At the ωB97M-V/SMD//B3LYP-D4 level, the first transition state in the aqueous cleavage of the Si-H bond of Si(GeH3)2(OH)-H (a cluster model of SiGe) by OH⁻ (3 further explicit waters, etchant at 1 mol/L, associative path; at this point: Si-O forms and 2 H transfers) shows a Si-H Wiberg bond order (bond to the leaving group) of 0.84, an intrinsic atomic orbital charge on the central Si of 0.81 e, an intrinsic atomic orbital charge on the leaving H of -0.23 e and a Si-O Wiberg bond order (forming bond) of 0.16.

According to PBEsol on r2SCAN geometries, one impact of a neutral 15 eV He atom on bare W(100) surface (incident along the normal, on a line that passes 0.81 Å from W at the top and 1.67 Å from W 1.5 Å below the top, slab at 0 K, at the moment of the greatest force on the projectile) (remark: not checked against measurements; one trajectory, not a mean) has a potential energy (relative to the slab at rest and the projectile far away) of 8.94 eV.

According to DFT-r2SCAN, O vacancy near the amorphous SiO2/amorphous InGaZnO4 interface (model 2) (d = 4.4 Å from interface 1 into a-SiO2, local coordination 2 × Si) (remark: one site in one model; a nearby site is lower; a lower state of another sort isn't counted; not converged with the cell's size; the same calculation in HSE06 missed its lab check) has a transition level above valence band of amorphous InGaZnO4 (+2/0) of 1.08 eV.

According to DFT-HSE06, MoS2 (2H, freestanding monolayer, 2% biaxial compression) with Re in place of one Mo atom (remark: a hybrid suits the metal reservoir poorly; a lower bound, as the guest's own compounds aren't counted; not checked against measurements) has a formation energy when neutral (Mo-rich, with Re from hcp Re) of 1.95 eV and a formation energy when neutral (S-rich, with Re from hcp Re) of -0.93 eV.

According to r2SCAN+rVV10//rev-vdW-DF2, cleavage of iodine from surface-bound Al(CH3)2ClI, with Al(CH3)2Cl and I both staying adsorbed, on Al3Ta(110) terminated by aluminum (remark: the same calculation in rev-vdW-DF2 missed its lab check; an earlier saddle may be higher; only an estimate, as no saddle converged) has an activation barrier from the adsorbed reactant of 0.02 eV.

At the PBE0-D3(BJ)//ωB97X-D3(BJ) level, the gas-phase dissociative electron attachment e⁻ + BH2(tBu) → BH(tBu) + H⁻ (remark: not checked against measurements) shows a thermochemical threshold energy at 0 K of 3.69 eV.

At the DFT-r2SCAN level, B incorporated on the Si sublattice in MoSi2 [No. 139] shows a relaxation volume (225-site supercell) of -5.4 Å³, a distance from the defect atom to the nearest Si atom of 2.38 Å, a displacement of the B defect atom from the center of its site of 0.14 Å and a Bader charge of the B defect atom of -0.55 e.

At the binary-encounter-Bethe (BEB) theory on Hartree-Fock orbitals with an ωB97M-V threshold level, gaseous CH2BrI (name: bromoiodomethane) (remark: not checked against measurements) shows a peak total electron-impact ionization cross section of 11.7 Å² and an electron energy at the peak of the ionization cross section of 60 eV.

At the rev-vdW-DF2 level, HBr adsorbed on Al-terminated γ-TiAl(110) shows a Br-H bond length within the adsorbate of 1.49 Å.

According to harmonic transition-state theory on rev-vdW-DF2, the reaction CH3C(CH)C(CH)CH3* + O* → CH3C(C)C(CH)CH3* + OH* on Ru(10-11) (remark: this method missed its lab check on barriers) has a log10 of the forward rate constant in s⁻¹ (200 °C, per site at unit coverages) of 1.2, a log10 of the forward rate constant in s⁻¹ (300 °C, per site at unit coverages) of 3.4, a log10 of the forward rate constant in s⁻¹ (400 °C, per site at unit coverages) of 4.9 and a log10 of the backward rate constant in s⁻¹ (300 °C, per site at unit coverages) of 2.5.

According to r2SCAN+rVV10 with HSE06 band edges, interstitial Ti in γ-InSe [R3m] (with the pure elements as reservoirs) (remark: a lower state may be missing; not checked against measurements) has a formation energy with Fermi level in mid gap of 0.10 eV and a most stable charge with Fermi level in mid gap of 2 e.

At the PBEsol (partly with r2SCAN force constants) + T-matrix and Boltzmann transport level, Li in an interstitial position in wurtzite AlN [No. 186] (q = +1, without phonon-carrier scattering, orientational average) (remark: the same calculation in r2SCAN missed its lab check on dopants that give free carriers; the defect's scattering is probably a little low) shows a lattice thermal conductivity at 300 K (1e17 defects/cm³) of 312 W/(m K), a lattice thermal conductivity at 300 K (1e18 defects/cm³) of 311 W/(m K), a lattice thermal conductivity at 300 K (1e19 defects/cm³) of 295 W/(m K), a lattice thermal conductivity at 300 K (1e20 defects/cm³) of 217 W/(m K) and a lattice thermal conductivity at 300 K (1e21 defects/cm³) of 105 W/(m K).

At the HSE06 on r2SCAN geometries level, a hydroxyl's O at interstitial H (charge +1) in low-density a-InGaZnO4 model with ρ = 4.75 g·cm⁻³ (remark: such values missed their lab check; a learned potential made the glass; some sites aren't minima in HSE06; some sites include a lasting rearrangement of the glass) shows a size of the quadrupole coupling C_Q of ¹⁷O (mean over the 3 sites where it's bonded to 2 In and 1 Ga) of 5.21 MHz, a size of the quadrupole coupling C_Q of ¹⁷O (mean over the 3 sites where it's bonded to 2 In and 1 Zn) of 6.14 MHz, a size of the quadrupole coupling C_Q of ¹⁷O (mean over the 3 sites where it's bonded to 3 In) of 5.29 MHz, a size of the quadrupole coupling C_Q of ¹⁷O (mean over the 3 sites where it's bonded to 1 In and 1 Ga) of 6.66 MHz, a size of the quadrupole coupling C_Q of ¹⁷O (mean over the 3 sites where it's bonded to 1 In, 1 Ga and 1 Zn) of 5.94 MHz and a size of the quadrupole coupling C_Q of ¹⁷O (mean over the 7 sites where it's bonded to 1 In and 2 Zn) of 5.19 MHz.

At the r2SCAN+rVV10 level, a shorted capacitor of tetragonal (P4mm) PbZr0.5Ti0.5O3 (001) between Ag(001) electrodes (17 cation planes thick, ending in PbO, ordered alloy, fcc Ag strained to fit the film, single domain, planes counted from the interface that the polarization points away from) (remark: not checked against measurements; an interface reacted) shows a density of states at the Fermi level in cation plane 7 of 1.1e-06 per eV per cation, a density of states at the Fermi level in cation plane 8 of 6e-07 per eV per cation, a density of states at the Fermi level in cation plane 9 of 4.6e-07 per eV per cation, a density of states at the Fermi level in cation plane 10 of 1.2e-06 per eV per cation, a density of states at the Fermi level in cation plane 11 of 5e-06 per eV per cation and a density of states at the Fermi level in cation plane 12 of 2.6e-05 per eV per cation.

According to DFT-HSE06, Rh substitutional at the W site of freestanding single-layer 2H-WS2 (remark: such values missed their lab check) has a transition level above valence band (+2/+1) of -0.45 eV, a transition level below conduction band (+2/+1) of 2.81 eV, a transition level relative to the vacuum level (+2/+1) of -6.56 eV, a transition level above valence band (+1/0) of 0.58 eV, a transition level below conduction band (+1/0) of 1.78 eV and a transition level relative to the vacuum level (+1/0) of -5.54 eV.

According to HSE06-D3(BJ)//r2SCAN+rVV10, the reaction Ga* + 3 F* + 2 HCOOH(g) → Ga vacancy + GaF(HCOO)2(g) + 2 HF(g) at a top Ga atom (originally bonded to 3 F and 2 O) on fluorinated β-Ga2O3(010), with 11.6 F per nm² (1.37 nm² cell) (remark: r2SCAN+rVV10 missed its lab check on which materials etch; the surface is metastable, as it has a lower form) has an overall reaction energy per atom removed of 3.82 eV.

At the r2SCAN+rVV10 level, the reaction O-H* + AlMe2(OiPr) → O-AlMe2* + iPrOH (AlMe2(OiPr) = isopropoxodimethylaluminium) at a full inhibitor layer of bis(dimethylamino)dimethylsilane (bound by SiMe2(NMe2)2 + H* → SiC4H12N* + C2H7N; 2.1 per nm²), less one molecule per cell, on amorphous SiO2 surface bearing 4.1 OH groups per nm² (in-plane cell area 1.45 nm²) (remark: one patch of a glass that a learned potential made; the reference layer relaxed to a lower form; the slab has a lower form) shows a reacting H-O distance at the transition state (shorter of two) of 1.09 Å, a reacting H-O distance at the transition state (longer of two) of 1.42 Å, a reacting Al-O distance at the transition state (shorter of two) of 1.81 Å and a reacting Al-O distance at the transition state (longer of two) of 1.98 Å.

At the harmonic transition-state theory on rev-vdW-DF2 level, Br loss from SiBr2I2* to give SiBrI2* and Br* on the Si-terminated (210) facet of TiSi (axis convention b < c < a) (remark: this method missed its lab check on barriers; an earlier saddle may be higher; it probably has a faster way to split; the saddle is mainly another motion than the bond's breaking) shows a log10 of the backward rate constant in s⁻¹ (300 °C, per site at unit coverages) of 3.1 and a log10 of the reaction probability per collision from the gas (300 °C) of 0.0.

According to LAK on r2SCAN geometries, a Zn atom (bonded to 4 O; 3.79 Å from the defect) at an O vacancy holding one H (charge +1; as H on metal; the missing O was bonded to 2 In, 1 Ga and 1 Zn; nearest metals Zn at 1.8 Å, In at 2.0 Å, In at 2.1 Å, Ga at 2.8 Å and Ga at 3.5 Å) in a-In–Ga–Zn–O with cation ratio In:Ga:Zn = 3:1:2 (remark: such values missed their lab check; a learned potential made the glass) has a quadrupole coupling C_Q of ⁶⁷Zn of -18.8 MHz.

At the DFT-r2SCAN level, an additional Ru atom in porous low-k organosilicate (SiCOH) containing two CH3 groups for every three Si (averaged over the lowest-energy site in each cell) (remark: not checked against measurements; the glass is a bond-switching model) shows a transition level above valence band (+2/+1) of 0.90 eV, a transition level above valence band (+1/0) of 2.48 eV and a transition level above valence band (0/-1) of 4.85 eV.

At the transition-state theory on rev-vdW-DF2//r2SCAN+rVV10 level, the reaction [C2H3O2]* + Mo(MeCp)(CO)2(NO) → [C2H3O2]Mo(MeCp)(CO)(NO)* + CO (Mo(MeCp)(CO)2(NO) = dicarbonyl(methylcyclopentadienyl)(nitrosyl)molybdenum) at a full inhibitor layer of acetic acid (bound by AcOH + OH* → C2H3O2* + H2O; 5.4 per nm²) on amorphous Al2O3 with 7.2 OH per nm² (1.11 nm² cell, gas at 10 Pa) (remark: not checked against measurements; from a constrained structure, not a true saddle; one patch of a glass that a learned potential made; the reference layer relaxed to a lower form; the slab has a lower form; with estimated vibrations) shows a log10 of the net rate per site in s⁻¹, ignoring competing reactions (150 °C) of -15.5, a log10 of the net rate per site in s⁻¹, ignoring competing reactions (250 °C) of -13.0 and a log10 of the net rate per site in s⁻¹, ignoring competing reactions (350 °C) of -11.2.

According to PBEsol + Landauer transport, Ag on the Ni site at the Σ3 (112)[1-10] symmetric tilt grain boundary of CsCl-type NiAl (1.24 solute atoms/nm²) (remark: the same calculation in r2SCAN missed its lab check on pure metals' clean boundaries; may not be converged) has a specific resistance added to the clean boundary's of 0.004 fΩ m², a specific resistance of 0.284 fΩ m², a mean electron reflection probability of 23.0 % and a Landauer conductance per area of 0.8093 ×10¹⁵ S/m².

At the ωB97X-D3(BJ) level, gaseous Si(OEt)3 (name: triethoxosilicon) shows a Hirshfeld charge on the Si atom of 0.39 e, a Hirshfeld charge on each ethoxo ligand of -0.13 e, a Hirshfeld spin population on the Si atom of 0.70 and a Hirshfeld spin population on each ethoxo ligand of 0.1.

At the LC-ωPBE-D3(BJ)/SMD//B3LYP-D4 level, the aqueous cleavage of the Si-Si bond of SiH(OSiH3)2-SiH3 (a cluster model of silicon's native oxide) by HF (3 further explicit waters, etchant at 1 mol/L, associative path) (remark: this method missed its lab check; the change with temperature is unreliable) shows a log10 of the Eyring rate per bond in s⁻¹ (80 °C, 1 mol/L of etchant) of -3.6.